a P vacancy with added F near the interface of Al2O3 on In-terminated InP(001), 2.0 Å into the InP from interface 1, the upper cation-terminated (001) face of InP against Al2O3; TASK (remark: one site in one model; a metastable level in HSE06; includes a wider rearrangement of the stack; its depth differs with its charge; the same calculation in HSE06 missed its lab check); Fermi level position above the InP VBM where the stable charge state changes between +2 and +1: 1.04 eV; Fermi level position above the InP VBM where the stable charge state changes between 0 and -1: 1.59 eV